Simulation summary

Compound & Space group & System & Method & Remark & Result \\
\hline
trigonal RuNaRbF₆ & P312 & - & SevenNet-0 (machine-learned potential) & without LO-TO splitting & highest optical phonon frequency at Γ 537 cm⁻¹ \\
orthorhombic Al₃PtY₄ & Pmm2 & - & MACE-MPA-0 (machine-learned potential) & - & lowest zone-center optical phonon frequency (negative if imaginary) 43.04 cm⁻¹ \\
tetragonal Pb₂SeS & P4/mmm & +0.75% equibiaxial strain in (001) & r2SCAN meta-GGA & - & ΔE vs. the undeformed cell 1.326 meV per atom; direction-averaged in-plane stress σip (positive for tension) 1.033 GPa \\
monoclinic Pt₃SSe₃Te₂ & Cm & - & r²SCAN+rVV10 & - & mean density of states in a window of roughly ±0.2 eV centred on EF 0.201 states/eV per atom \\
monoclinic Co₂RuFeY₄ & Pm & +1.5% equibiaxial strain in (010) & MGGAC & - & mean density of states in a window of roughly ±0.2 eV centred on EF 0.858 states/eV per atom; spin polarisation near the Fermi level -35.40 %; largest atomic spin magnetic moment 2.362 μB \\
trigonal Nb₂CN & P-3m1 & - & r2SCAN meta-GGA & - & mean density of states in a window of roughly ±0.4 eV centred on EF 0.376 states/eV per atom \\
trigonal RhCuF₆ & P-31c & - & MACE-MPA-0 (machine-learned potential) & - & lowest zone-center optical phonon frequency (negative if imaginary) 55.92 cm⁻¹ \\
cubic In₄Ni & Im-3m & - & TPSS & - & average volume per atom 22.9 Å3/atom \\
Cr2TiW2N5 & P3m1 & +2% biaxial strain in the (0001) plane & HSE06 hybrid DFT & doubtful & largest atomic spin magnetic moment 2.265 μB \\
orthorhombic HfGa₂O₅ & Cmcm & - & DFT (PBEsol) & - & theoretical direct band gap 3.475 eV \\
hexagonal NiSrO₃ & P6₃mc & biaxially strained by -2.25% in the (11-20) plane, cell otherwise fixed & DFT (PBEsol) & doubtful & electron effective mass 1.18 m_e \\
trigonal NiFe₂ & P-3m1 & - & HSE12 & - & theoretical band gap Eg 0.00 eV \\
hexagonal Pd₁₅Pt & P-6m2 & - & EAM (force field) & - & average volume per atom 14.8 Å3/atom \\
orthorhombic GaAlS₂Se & Cmc2₁ & - & HSE06+D3 & - & a 3.663 Å; lattice parameter b 19.25 Å; lattice parameter c 5.920 Å; D_calc 3.816 g/cm³; mean nearest-neighbor separation 2.301 Å; smallest first-neighbour distance of gallium 2.218 Å \\
trigonal InB₂P₂Sb & P3m1 & - & PET-OMAD-S (machine-learned potential) & - & ΔEf 0.21 eV/atom \\
tetragonal Ta₅Ti₂ & I4/mmm & -3.6% equibiaxial strain in (100) & PET-OMAD-S (machine-learned potential) & - & average volume per atom 16.9 Å3/atom \\